First-principles data

Sc4CSb2 (I4/mmm); r2SCAN; density of states at the Fermi level with spin-orbit coupling: 0.70 per eV per atom
Hf4Ir2In5 (P2/m); r2SCAN; density of states at the Fermi level with spin-orbit coupling: 0.36 per eV per atom
strontium yttrium gold silicide SrYAuSi3 (Fmmm); r2SCAN; density of states at the Fermi level with spin-orbit coupling: 0.41 per eV per atom
TiIrPt2 intermetallic (P4/mmm); r2SCAN; density of states at the Fermi level with spin-orbit coupling: 0.60 per eV per atom; cohesive energy including spin-orbit coupling: 6.18 eV/atom
Hf5Ga3B (P63/mcm); r2SCAN; density of states at the Fermi level with spin-orbit coupling: 0.53 per eV per atom
platinum gold boride Pt2AuB (R3m); r2SCAN; density of states at the Fermi level with spin-orbit coupling: 0.27 per eV per atom
Ni2RuIr intermetallic (I-4m2); r2SCAN; density of states at the Fermi level with spin-orbit coupling: 0.88 per eV per atom; cohesive energy including spin-orbit coupling: 5.40 eV/atom
Ca4Al2Sn5 intermetallic (P2/m); r2SCAN; density of states at the Fermi level with spin-orbit coupling: 0.28 per eV per atom